Calculated properties

Task: estimate the r2SCAN+rVV10 result for Bi$_{24}$TcSb$_{7}$Se$_{48}$ (space group Cm).
Answer: formation energy -0.36 eV per atom

Q: What does r2SCAN+rVV10 give for LaGeSb (space group Cmcm)?
A: The volume is 27.0 Å³ per atom.

Q: What does r2SCAN meta-GGA give for a dilute F solute in TaNb4C4 (space group I4/m)?
A: The heat of solution of F on C's site is -1.83 eV, the heat of solution of F on C's site at saturation is 2.20 eV and the change of volume by one atom of F on C's site is 2.7 Å³.

Q: What does the study of a defect (r2SCAN+rVV10, along one configuration coordinate) give for an As-on-Se substitution (As$_{Se}$) in ordered MgSe$_{0.75}$S$_{0.25}$ (space group R3m)?
A: The defect's Huang-Rhys factor is 17.6 and the room-temperature width of the acceptor's emission band is 0.44 eV.

Q: What does r2SCAN+rVV10 give for thallium mercury ruthenium telluride (Tl$_{16}$Hg$_{7}$RuTe$_{16}$) (space group P1) (remark: the magnetic order is undecided)?
A: The largest atomic moment is 1.27 μB, the magnetisation is 0.02 T and the lead of parallel spins over the best other order is -1 meV per magnetic atom.

Q: What does r2SCAN meta-GGA give for the (100) surface of CaAu5 (space group F-43m)?
A: The surface energy is 0.86 J/m².

Q: What does r2SCAN+U give for CaW3O9 (space group P21/m)?
A: The volume is 12.5 Å³ per atom.

Task: estimate the r2SCAN meta-GGA result for the (001) β-NbPd$_{3}$ surface.
Answer: work function 4.78 eV

Task: estimate the DD-RSH-CAM with spin-orbit coupling result for ordered Cd$_{0.2}$Zn$_{0.8}$O (space group I-4m2).
Answer: calculated band gap 2.90 eV

Q: What does r2SCAN+rVV10 give for Cs6SBr4 (space group R-3c)?
A: The magnetic moment is 0.00 μB per atom.

Q: What does r2SCAN+rVV10 give for a (001) slab of nickel platinum silicide (Ni$_{7}$PtSi$_{8}$) (space group P-1) (no spin)?
A: The work function is 4.93 eV.

Task: estimate the an optimally tuned hybrid (PBE-based) result for X2-Sc$_{2}$SiO$_{5}$.
Answer: calculated excess of the least direct gap over the band gap, by the optimally tuned hybrid 0.01 eV, tuned share of exact exchange at short range 27.3 % and spread of the Wannier function that it's tuned on 1.17 Å²

Task: estimate the r2SCAN+rVV10 result for CdAlSbS (space group Pca2$_{1}$).
Answer: volume 26.7 Å³ per atom

Q: What does r2SCAN meta-GGA give for the (11-20) surface of Zr3Ru4In (space group R-3m)?
A: The adsorption energy of whole H2O in r2SCAN is -0.87 eV.

Q: What does G0W0 from r2SCAN (with r2SCAN's spin-orbit coupling added) give for AsTeSe2 (space group P1)?
A: The calculated least direct gap by G0W0 with spin-orbit coupling is 1.86 eV and the calculated excess of the least direct gap over the band gap by G0W0 with spin-orbit coupling is 0.30 eV.

Q: What does r2SCAN+rVV10 give for zirconium niobium selenide (ZrNbSe$_{4}$) (space group P2/m)?
A: The density is 5.84 g/cm³, the energy above competing phases is 59 meV/atom, the cohesive energy is 5.14 eV/atom and the states at Fermi level is 0.41 per eV per atom.

Q: What does r2SCAN meta-GGA give for InRu2O6 (space group P-3m1)?
A: The bulk modulus is 141 GPa.

Q: What does r2SCAN meta-GGA give for GaSbO$_{4}$ (space group Cmmm)?
A: The density is 6.53 g/cm³, the energy above competing phases is -100 meV/atom and the cohesive energy is 4.54 eV/atom.
In the lab, GaSbO4 (rutile, P42/mnm) shows a density of 6.54 g/cm³.

Q: What does r2SCAN meta-GGA give for a (11-2) slab of scandium nitride (Sc$_{3}$N$_{2}$) (space group C2/m)?
A: The surface energy is 1.29 J/m².

Task: estimate the G0W0 with spin-orbit coupling result for Ge3As2P (space group C2/m).
Answer: calculated band gap 1.47 eV

Task: estimate the r2SCAN meta-GGA result for a (001) slab of magnesium manganese germanide (MgMnGe) (space group P4/nmm).
Answer: surface energy 0.82 J/m²

Q: What does r2SCAN, against HSE06's band edges give for a N-on-O substitution (N$_{O}$) in ZnH$_{2}$C$_{4}$O$_{4}$ (space group C2/c)?
A: The defect's donor level, below the conduction-band bottom is 2.10 eV, the defect's deepest level, from the nearer band edge is 2.10 eV, the defect's acceptor level, above the valence-band top is 3.45 eV, the defect's classical barrier to capture is 1.82 eV and the peak energy of the acceptor's emission is 2.55 eV.

Q: What does r2SCAN+rVV10 give for Cd$_{3}$(BO$_{3}$)$_{2}$ (space group P-1)?
A: The magnetic moment is 0.00 μB per atom.

Task: estimate the r2SCAN meta-GGA result for Cl at an interstitial site (Cl$_{i}$) in hafnium tantalum nitride (HfTaN$_{2}$) (space group Pbcm).
Answer: volume that one added Cl atom takes up 24.1 Å³ and change of the cell's net moment with one Cl atom added 0.00 μB

Task: estimate the r2SCAN+rVV10 result for the (10-12) surface of HfZr2N3 (space group P-3m1).
Answer: surface energy 1.89 J/m²

Q: What does r2SCAN meta-GGA give for LiMg$_{6}$RhBe$_{8}$Si$_{16}$P$_{32}$ (space group P1)?
A: The largest atomic moment is 0.56 μB, the magnetisation is 0.00 T and the lead of parallel spins over the best other order is -6.4 meV per magnetic atom.

Task: estimate the DFT (PBEsol) result for Ti6Cr7 (space group R-3m).
Answer: shear modulus 46 GPa and Young's modulus 127 GPa

Q: What does r2SCAN+rVV10 give for yttrium indium nitride (Y$_{3}$InN) (space group Pm-3m)?
A: The bulk modulus is 94 GPa.

Task: estimate the HSE06 hybrid DFT result for La$_{3}$Mn$_{2}$Sb$_{3}$O$_{14}$ (space group R-3m).
Answer: volume 13.3 Å³ per atom

Q: What does r2SCAN meta-GGA give for barium magnesium fluoride (Ba$_{2}$MgF$_{6}$) (space group I4/mmm)?
A: The shear modulus is 37 GPa and the Young's modulus is 94 GPa.

Q: What does G0W0 from r2SCAN (with r2SCAN's spin-orbit coupling added) give for barium lanthanum oxide (BaLa$_{2}$O$_{4}$) (space group Fd-3m)?
A: The calculated least direct gap by G0W0 with spin-orbit coupling is 5.22 eV and the calculated excess of the least direct gap over the band gap by G0W0 with spin-orbit coupling is 0.00 eV.

Task: estimate the HSE06 hybrid DFT result for Rb$_{2}$Ga$_{2}$Sb$_{2}$O$_{7}$ (space group P-3m1).
Answer: calculated least direct gap 4.75 eV and calculated band gap with spin-orbit coupling 4.55 eV